With r²SCAN, we obtain for In₄B₂P₃As₃ (P3m1) an enthalpy of formation of 0.01 eV/atom.
With r²SCAN, we obtain for Zr2NiSi2 (Immm) a density of 6.195 g/cm^3, an average distance from each atom to its closest neighbor of 2.497 Å, a lattice constant a of 3.681 Å, a b lattice parameter of 5.223 Å, a unit cell dimension c of 8.292 Å and a ⟨d⟩ from the Ni site to its 4 NNs of 2.303 Å.
Calculations on Sr3Bi2Se6 (R-3m) with BEEF-vdW yield a calculated energy band gap of 0.78 eV.
With rev-vdW-DF2, we obtain for WSSe (Cm) a V/N of 19.4 Å³ per atom.